DFT (PBEsol) run on Ga diffusion along the coincidence interface of Cu(111) with N-terminated WC-type TaN(0001), matched at 4:3 surface cells, rotated by 30°, TaN strained by -0.6% and -0.6% (remark: the same calculation in r2SCAN missed its lab check; an idealized interface) finished: energy barrier for migration along [-101] of the pair formed by Ga on a Cu site and a Cu vacancy = 0.72 eV, energy barrier for migration along [1-21] of the pair formed by Ga on a Cu site and a Cu vacancy = 0.72 eV
RPBE run on grain boundary diffusion of Ga along the Σ5 (210)[001] symmetric tilt grain boundary in fcc Cu (remark: the same calculation in r2SCAN missed its lab check) finished: energy barrier for migration along [001] of the pair formed by Ga on a Cu site and a Cu vacancy = 0.44 eV, energy barrier for migration along [1-20] of the pair formed by Ga on a Cu site and a Cu vacancy = 0.46 eV, E_m(Ga_i) along [001], interstitial or interstitialcy = 0.56 eV